First-principles data

Formula	Symmetry	Functional	E_f [eV atom⁻¹]
Nb-Co-Ni-Al compound NbCoNiAl	#216	PBEsol	-0.41